Computed values

| Compound | Symmetry | System | Functional | Remark | Result | experiment |
|---|---|---|---|---|---|---|
| Ta5MoN6 | P31m, no. 157 | phosphorus at the nitrogen position (next to 5 Ta), 1 of 18 replaced | HSE06 hybrid DFT | - | substitution energy E_sub 4.21 eV | - |
| MgPd5Ga2 | I4/mmm | neutral Pd vacancy (next to 4 Ga, 2 Mg and 6 Pd), 32-atom cell | r2SCAN+SOC | - | average DOS within approximately ±0.4 eV of the Fermi level 0.275 states/eV per atom | - |
| Fr2HgF2Cl2 (001) surface | I4/mmm, no. 139 | 8.0 Å thick | HISS | - | E_vac − E_CBM 2.21 eV | - |
| Ti3NbCo4Cu2 | Amm2, no. 38 | - | r2SCAN meta-GGA | doubtful: the cell and its end members may not have kept one structure | excess enthalpy over a mechanical mixture of P4/mbm Ti2Co2Cu and P4/mbm Nb2Co2Cu 1.784 meV/atom | - |
| Pd2Au8Ag | C2/m, no. 12 | - | HISS | - | average DOS within approximately ±0.4 eV of the Fermi level 0.227 states/eV per atom | - |
| Ge4Sb2Te7 | R-3m, no. 166 | bismuth at the tellurium position (site 4 of 4), 1 of 28 replaced | rVV10 | - | computed largest Eg near the Fermi energy 0.445 eV; computed HOMO-LUMO gap 0.000 eV | - |
| rutile GeO2 | P42/mnm, no. 136 | tantalum at the germanium position, 1 of 16 replaced | DFT (PBEsol) | - | computed largest Eg near the Fermi energy 1.514 eV; computed HOMO-LUMO gap 0.000 eV | undoped GeO2 (rutile, P42/mnm): band gap = 4.68 eV |
| NbGe2 | P6422 | neutral Ge-on-Nb antisite, 27-atom cell, Ge-rich | HSE06 hybrid DFT | doubtful: it includes the strain energy of another functional's geometry | defect formation energy 2.92 eV | - |
| Ta5Rh | P4/mmm | - | DFT (PBEsol) | - | softest optical mode frequency at q = 0 (negative if unstable) 73.37 cm^-1 | - |
| BaGaBO3F2 | P63/m, no. 176 | - | BLYP | - | computed largest Eg near the Fermi energy 5.410 eV; computed HOMO-LUMO gap 5.410 eV | - |
| La4PS3 | I4/mmm | - | r2SCAN+D3(BJ)-ATM | - | average DOS within approximately ±0.4 eV of the Fermi level 0.466 states/eV per atom | - |
| HfNbTi2C4 (010) surface | Cm, no. 8 | 6.3 Å thick | SevenNet-0 (machine-learned potential) | - | surface energy per unit area 3.19 J m-2 | - |
| HfZr7O4 | Cm, no. 8 | - | MACE-MPA-0 (machine-learned potential) | - | largest normal-mode wavenumber at the simulation cell's Brillouin-zone center 409.9 cm^-1 | - |
| CaNi2Ga2 | Fmmm, no. 69 | - | r2SCAN-L | - | average DOS within approximately ±0.4 eV of the Fermi level 0.592 states/eV per atom | - |
| Sc3PtZn3Si2 (10-10) surface | P-62m, no. 189 | 22.5 Å thick | DFT-LDA | - | average DOS within approximately ±0.2 eV of the Fermi level 0.416 states/eV per atom | - |
| Pb8Se3S5 | P2/m, no. 10 | - | LAK | - | volume 29.3 Å³/atom | - |
| AuAlS2 (001) surface | C2/c, no. 15 | 14.6 Å thick | DFT (PBEsol) | - | E_vac − E_CBM 4.27 eV | - |
| ScZr3Ru4 | R-3m, no. 166 | magnesium at the scandium position, 1 of 4 replaced | GAM | - | average DOS within approximately ±0.4 eV of the Fermi level 0.383 states/eV per atom | - |
| 1T-TiTe2 | P-3m1, no. 164 | - | r2SCAN+rVV10 | - | average DOS within approximately ±0.4 eV of the Fermi level 0.459 states/eV per atom | - |
| TaVW4Mo2 | P-4m2, no. 115 | - | r2SCAN meta-GGA | - | volume 15.8 Å³/atom | - |
| In2Al4AsSb5 | P1, no. 1 | neutral antimony on the indium site (next to 1 As and 3 Sb), 24-atom supercell, elemental reference states | TM | doubtful: it includes the strain energy of another functional's geometry | defect formation energy 1.25 eV | - |
| Pb3SnSe4 (100) surface | I4/mmm, no. 139 | 6.1 Å thick | DFT (PBEsol) | - | ionization potential 4.25 eV | - |
| V3Ni | Pm-3n | Zr substituting for V, 1 in 24 | r2SCAN meta-GGA | - | a-axis lattice constant 4.669 Å; average of the 14 shortest interatomic distances from the doping site 2.783 Å; change in average atomic volume 2.179 % | - |
| AlB2PAs2 (100) surface | Imm2, no. 44 | 3.5 Å thick | PET-OMat-S+D3(BJ) (machine-learned potential) | - | surface energy per unit area 1.09 J m-2 | - |